Q: What does r2SCAN+SOC give for a hafnium dopant on a zirconium site in hexagonal ZrNi3Ge2 (P63/mmc, #194) (1/6 substitution)?
A: The ΔE_sub is 0.35 eV.

Q: What does r²SCAN give for the perovskite YbCoO3(100) surface (film thickness 10.8 Å) (remark: 4f levels left out)?
A: The calculated minimum vertical band gap is 0.754 eV.

Q: What does HSE06 give for orthorhombic LaAuAl (Imm2, #44)?
A: The N(E) within ~0.2 eV of EF is 0.442 states/eV per atom.

Task: estimate the PBEsol result for tetragonal RuCoNi (I4mm, #107).
Answer: cell length a 2.551 Å and lattice parameter c 10.48 Å